Lu7Pd2Te2 (Imm2), r2SCAN structure, axes a < c < b / HSE06 / a-axis ρ₀λ figure of merit in the constant-mean-free-path approximation 11.7 ×10⁻¹⁶ Ω m² / ρ₀λ product along b (constant mean free path approximation) 161 ×10⁻¹⁶ Ω m² / ρλ along the c axis at constant λ 78.8 ×10⁻¹⁶ Ω m² / ratio λ/⟨σ⟩ of mean free path to direction-averaged conductivity (constant λ) 28.8 ×10⁻¹⁶ Ω m²
Ni3Sn4 (C2/m) / r²SCAN with spin–orbit coupling (remark: not checked against measurements) / ρλ product (constant mean free path), xx, along a 20.8 ×10⁻¹⁶ Ω m² / (ρλ)_yy along b, constant mean free path 10.4 ×10⁻¹⁶ Ω m² / zz component of the ρλ product, constant mean free path approximation 17.4 ×10⁻¹⁶ Ω m² / resistivity–mean free path product ρλ, xz component, constant-λ approximation 4.88 ×10⁻¹⁶ Ω m² / ρλ averaged over directions at constant λ 14.3 ×10⁻¹⁶ Ω m²
MoPt2-type WPt2 / HSE06 (remark: not checked against measurements) / a-axis ρ₀λ figure of merit in the constant-mean-free-path approximation 5.38 ×10⁻¹⁶ Ω m² / ρ₀λ product along b (constant mean free path approximation) 10.7 ×10⁻¹⁶ Ω m² / ρλ along the c axis at constant λ 24.4 ×10⁻¹⁶ Ω m² / ρλ averaged over directions at constant λ 9.37 ×10⁻¹⁶ Ω m²